Simulation summary

The reaction O-[C10H23Si]* + Hf(NMe2)4 → O-Hf(NMe2)3* + [C10H23Si]NMe2 (Hf(NMe2)4 = tetrakis(dimethylamido)hafnium) at a full inhibitor layer of (dimethylamino)dimethyl(octyl)silane (bound by SiMe2(nOct)(NMe2) + H* → SiC10H23* + C2H7N; 2.8 per nm²) on a-SiO2 (4.1 OH/nm²) (surface cell area 1.45 nm²) was studied in r²SCAN+rVV10 (remark: one patch of a glass that a learned potential made; the slab has a lower form), where its r‡(Si–N) for the reacting atoms equals 1.96 Å, its r‡(Hf–O) for the reacting atoms equals 2.65 Å, its r‡(Si–O) for the reacting atoms equals 2.05 Å and its r‡(Hf–N) for the reacting atoms equals 2.25 Å.
The reaction O-[C5H10F3Si]* + Hf(NMe2)4 → O-Hf(NMe2)3* + [C5H10F3Si]NMe2 (Hf(NMe2)4 = tetrakis(dimethylamido)hafnium) at a full inhibitor layer of (dimethylamino)dimethyl(3,3,3-trifluoropropyl)silane (bound by SiMe2(C2H4CF3)(NMe2) + H* → SiC5H10F3* + C2H7N; 1.7 per nm²) on a-HfO2 (6.7 OH/nm²) (surface cell area 1.19 nm²) was studied in r²SCAN+rVV10 (remark: an unconfirmed saddle; one patch of a glass that a learned potential made; other bonds change too), where its r‡(Si–N) for the reacting atoms equals 2.36 Å, its r‡(Hf–O) for the reacting atoms equals 2.14 Å, its r‡(Si–O) for the reacting atoms equals 1.81 Å and its r‡(Hf–N) for the reacting atoms equals 2.15 Å.